DFT results

crystal	symmetry	method	calculated VBM–CBM gap [eV]
AgMg2GaSe4	Pmn21	hybrid DFT (HSE06)	2.60
In2F3	C2/m	hybrid DFT (HSE06)	1.72